{"compound": "BiSbTe3", "space_group": "P2/m", "system": "Rh-on-Sb substitution, ordered alloy, chemical potentials referenced to the elemental phases", "method": "r2SCAN+rVV10 with HSE06 band edges", "remark": "an unsure finite-size correction; not checked against measurements", "ΔHf (EF = E_VBM + Eg/2) [eV]": -0.03, "thermodynamically stable charge state at EF = E_VBM + Eg/2 [e]": 0.00}
{"compound": "Ge4SeS3", "space_group": "P-1", "system": "interstitial Mo atom, ordered alloy, chemical potentials referenced to the elemental phases", "method": "r2SCAN+rVV10 with HSE06 band edges", "remark": "a lower state may be missing; not checked against measurements", "ΔHf (EF = E_VBM + Eg/2) [eV]": 2.38, "thermodynamically stable charge state at EF = E_VBM + Eg/2 [e]": 0.00}
{"compound": "InAlP2", "space_group": "P-4m2", "system": "interstitial Mg atom, μi = μi(pure element) for every species", "method": "rev-vdW-DF2 with HSE06 band edges", "remark": "a lower state may be missing; not checked against measurements", "ΔHf (EF = E_VBM + Eg/2) [eV]": 1.19, "thermodynamically stable charge state at EF = E_VBM + Eg/2 [e]": 2}
{"compound": "cubic La2O3", "space_group": "Ia-3", "system": "Pb-on-La substitution, Wyckoff 8a site with 6 O neighbours, mean distance 2.45 Å, chemical potentials set to the elemental phases", "method": "DFT-HSE06", "remark": "a hybrid suits this metal reservoir poorly; not checked against measurements", "ΔHf (EF = E_VBM + Eg/2) [eV]": 6.71, "thermodynamically stable charge state at EF = E_VBM + Eg/2 [e]": -1, "formation energy in the +1 charge state with the Fermi level at the valence band maximum [eV]": 5.13, "formation energy in the -1 charge state with the Fermi level at the valence band maximum [eV]": 9.18, "formation energy in the -2 charge state with the Fermi level at the valence band maximum [eV]": 13.72, "formation energy in the -3 charge state with the Fermi level at the valence band maximum [eV]": 18.33}
{"compound": "wurtzite InN", "system": "Pt-on-In substitution, μi = μi(pure element) for every species", "method": "rev-vdW-DF2 with HSE06 band edges", "remark": "an unsure finite-size correction; a lower state may be missing; not checked against measurements", "ΔHf (EF = E_VBM + Eg/2) [eV]": 2.72, "thermodynamically stable charge state at EF = E_VBM + Eg/2 [e]": 3}
{"compound": "B4C", "space_group": "Cm", "system": "interstitial Ag atom, μi = μi(pure element) for every species", "method": "r2SCAN with HSE06 band edges", "remark": "a lower state may be missing; not checked against measurements", "ΔHf (EF = E_VBM + Eg/2) [eV]": 7.67, "thermodynamically stable charge state at EF = E_VBM + Eg/2 [e]": 1}
{"compound": "GaSb-I", "system": "Gd-on-Ga substitution, μi = μi(pure element) for every species", "method": "DFT-HSE06", "remark": "an unsure finite-size correction; the guest's 4f shell is frozen; not checked against measurements", "ΔHf (EF = E_VBM + Eg/2) [eV]": 0.15, "thermodynamically stable charge state at EF = E_VBM + Eg/2 [e]": 0.00, "formation energy in the 0 charge state with the Fermi level at the valence band maximum [eV]": 0.15}
{"compound": "luzonite-type Ga3AlAs4", "system": "interstitial Li atom, ordered alloy, chemical potentials referenced to the elemental phases", "method": "DFT-HSE06", "remark": "a lower state may be missing; not checked against measurements", "ΔHf (EF = E_VBM + Eg/2) [eV]": -0.39, "thermodynamically stable charge state at EF = E_VBM + Eg/2 [e]": 1, "formation energy in the +1 charge state with the Fermi level at the valence band maximum [eV]": -1.23}
{"compound": "Al2SbAs", "space_group": "P-4m2", "system": "Pb-on-Al substitution, ordered alloy, chemical potentials referenced to the elemental phases", "method": "rev-vdW-DF2 with HSE06 band edges", "remark": "not checked against measurements", "ΔHf (EF = E_VBM + Eg/2) [eV]": 1.58, "thermodynamically stable charge state at EF = E_VBM + Eg/2 [e]": 1}
{"compound": "ferroelectric LiTaO3", "system": "Sr-on-Li substitution, μi = μi(pure element) for every species", "method": "DFT-HSE06", "remark": "not checked against measurements", "ΔHf (EF = E_VBM + Eg/2) [eV]": -1.28, "thermodynamically stable charge state at EF = E_VBM + Eg/2 [e]": 1, "formation energy in the +1 charge state with the Fermi level at the valence band maximum [eV]": -3.99, "formation energy in the 0 charge state with the Fermi level at the valence band maximum [eV]": 1.21}
{"compound": "tellurobismuthite (Bi2Te3)", "system": "Ge-on-Bi substitution, μi = μi(pure element) for every species", "method": "DFT-HSE06", "remark": "not checked against measurements", "ΔHf (EF = E_VBM + Eg/2) [eV]": 0.59, "thermodynamically stable charge state at EF = E_VBM + Eg/2 [e]": -1, "formation energy in the +1 charge state with the Fermi level at the valence band maximum [eV]": 0.93, "formation energy in the -1 charge state with the Fermi level at the valence band maximum [eV]": 1.02}
{"compound": "ScAl7N8", "space_group": "Cm", "system": "Sr-on-Sc substitution, ordered alloy, chemical potentials referenced to the elemental phases", "method": "rev-vdW-DF2 with HSE06 band edges", "remark": "not converged with the cell's size; not checked against measurements", "ΔHf (EF = E_VBM + Eg/2) [eV]": 4.97, "thermodynamically stable charge state at EF = E_VBM + Eg/2 [e]": -1}
{"compound": "Ga3AlP4", "space_group": "P-43m", "system": "Cd-on-Al substitution, ordered alloy, chemical potentials referenced to the elemental phases", "method": "DFT-HSE06", "remark": "not checked against measurements", "ΔHf (EF = E_VBM + Eg/2) [eV]": 1.65, "thermodynamically stable charge state at EF = E_VBM + Eg/2 [e]": -1, "formation energy in the 0 charge state with the Fermi level at the valence band maximum [eV]": 2.48, "formation energy in the -1 charge state with the Fermi level at the valence band maximum [eV]": 2.79}
{"compound": "GaAl3P4", "space_group": "P-43m", "system": "Ta-on-Ga substitution, ordered alloy, chemical potentials referenced to the elemental phases", "method": "DFT-HSE06", "remark": "a hybrid suits this metal reservoir poorly; not checked against measurements", "ΔHf (EF = E_VBM + Eg/2) [eV]": 2.16, "thermodynamically stable charge state at EF = E_VBM + Eg/2 [e]": 1, "formation energy in the +2 charge state with the Fermi level at the valence band maximum [eV]": 0.42, "formation energy in the +1 charge state with the Fermi level at the valence band maximum [eV]": 1.01, "formation energy in the 0 charge state with the Fermi level at the valence band maximum [eV]": 2.25}
{"compound": "Cu2O", "space_group": "Pn-3m", "system": "Nb on Cu's site, with the pure elements as reservoirs", "method": "r2SCAN with HSE06 band edges", "remark": "not checked against measurements", "ΔHf (EF = E_VBM + Eg/2) [eV]": 0.06, "thermodynamically stable charge state at EF = E_VBM + Eg/2 [e]": 0.00}
{"compound": "zinc-blende GaP", "space_group": "F-43m", "system": "I on P's site, with the pure elements as reservoirs", "method": "rev-vdW-DF2 with HSE06 band edges", "remark": "not converged with the cell's size; not checked against measurements", "ΔHf (EF = E_VBM + Eg/2) [eV]": 2.56, "thermodynamically stable charge state at EF = E_VBM + Eg/2 [e]": 2}
{"compound": "Al7BN8", "space_group": "Cm", "system": "K-on-Al substitution, ordered alloy, 4-fold N-coordinated 4b site, mean host bond length 1.90 Å, pure-element chemical potentials", "method": "r2SCAN with HSE06 band edges", "remark": "a lower state may be missing; not converged with the cell's size; not checked against measurements", "ΔHf (EF = E_VBM + Eg/2) [eV]": 7.16, "thermodynamically stable charge state at EF = E_VBM + Eg/2 [e]": -2}
{"compound": "hafnon (HfSiO4)", "system": "Cu-on-Hf substitution, μi = μi(pure element) for every species", "method": "r2SCAN with HSE06 band edges", "remark": "not checked against measurements", "ΔHf (EF = E_VBM + Eg/2) [eV]": 9.93, "thermodynamically stable charge state at EF = E_VBM + Eg/2 [e]": -2}
{"compound": "Dy2O3", "space_group": "Ia-3", "system": "Ag on Dy's site, on the 8a site with 6 O neighbours at a mean 2.28 Å, in the growth that favours it most, with chemical potentials relative to the elements of 0 eV for Ag and -7.83 eV for Dy", "method": "r2SCAN with HSE06 band edges", "remark": "the guest's 4f shell is frozen; not checked against measurements", "ΔHf (EF = E_VBM + Eg/2) [eV]": 1.64}
{"compound": "rhombohedral Sb2Te3", "space_group": "R-3m", "system": "Au-on-Sb substitution, μi = μi(pure element) for every species", "method": "rev-vdW-DF2 with HSE06 band edges", "remark": "an unsure finite-size correction; not checked against measurements", "ΔHf (EF = E_VBM + Eg/2) [eV]": 0.29, "thermodynamically stable charge state at EF = E_VBM + Eg/2 [e]": -2}
{"compound": "ferroelectric LiNbO3", "space_group": "R3c", "system": "Er on Li's site, with the pure elements as reservoirs", "method": "rev-vdW-DF2 with HSE06 band edges", "remark": "the guest's 4f shell is frozen; not checked against measurements", "ΔHf (EF = E_VBM + Eg/2) [eV]": -4.25, "thermodynamically stable charge state at EF = E_VBM + Eg/2 [e]": 2}
{"compound": "Ga7AlAs8", "space_group": "F-43m", "system": "interstitial Cu atom, ordered alloy, chemical potentials referenced to the elemental phases", "method": "r2SCAN with HSE06 band edges", "remark": "a lower state may be missing; not checked against measurements", "ΔHf (EF = E_VBM + Eg/2) [eV]": 1.63, "thermodynamically stable charge state at EF = E_VBM + Eg/2 [e]": 1}
{"compound": "zinc-blende CdTe", "space_group": "F-43m", "system": "H on Te's site, with the pure elements as reservoirs", "method": "rev-vdW-DF2 with HSE06 band edges", "remark": "not checked against measurements", "ΔHf (EF = E_VBM + Eg/2) [eV]": 2.19, "thermodynamically stable charge state at EF = E_VBM + Eg/2 [e]": 1}
{"compound": "orthorhombic PbZrO3", "system": "Li-on-Pb substitution, site 4g, CN = 4 (O), d_avg = 2.50 Å, Δμi = 0 vs. the pure elements", "method": "DFT-HSE06", "remark": "not checked against measurements", "ΔHf (EF = E_VBM + Eg/2) [eV]": -1.50, "thermodynamically stable charge state at EF = E_VBM + Eg/2 [e]": -1, "formation energy in the +3 charge state with the Fermi level at the valence band maximum [eV]": -1.61, "formation energy in the -1 charge state with the Fermi level at the valence band maximum [eV]": 0.46}